Computed values

PET-OMat-S (machine-learned potential) predicts that Pd$_{2}$Pb in P6$_{3}$/mmc has a bulk modulus K of 112 GPa. AM05 predicts that HfFeNi6 in P4/mmm (+1% uniaxial strain along [001]) has a magnetic moment of 0.57 μB/atom. r2SCAN+D3(BJ) predicts that WMo$_{2}$S$_{6}$ in P$\bar{6}$m2 has a computed electronic band gap of 1.04 eV. PBEsol predicts that BaCaMn4Bi4 in Pm (remark: not the ground state) has a unit-cell parameter a of 7.730 Å, a b lattice parameter of 4.124 Å, a cell parameter along the c axis of 7.937 Å, a mass density of 8.127 g/cm^3, a mean distance to the closest neighbouring atom of 2.844 Å and a conventional unit-cell parameter β of 95.24 deg. DD-r2SCANH gives Sr$_{3}$Ga$_{3}$Ge$_{2}$TaO$_{14}$ in P321 (under biaxial strain of +2% in the (0001) plane) a computed minimum direct energy gap of 6.922 eV. PBEsol predicts that URuGa$_{5}$ in P4/mmm (+2.4% uniaxial deformation along [001], cell otherwise fixed) has a DOS within ~0.4 eV of E$_{F}$ of 0.871 states/eV per atom, a maximum local spin moment of 1.742 μ_B, an energy relative to the unstrained structure of 5.564 meV/atom and a longitudinal stress in uniaxial tension (+) or compression (−) of 4.094 GPa. r2SCAN+SOC predicts that NdCN$_{2}$F in Cmcm has a magnetic moment of 0.60 μB/atom. r2SCAN+D3(BJ) predicts that C$_{5}$H$_{5}$NO in P4$_{1}$2$_{1}$2 (at 6 GPa) (remark: doubtful) has a conduction-band effective mass of 2.04 mₑ.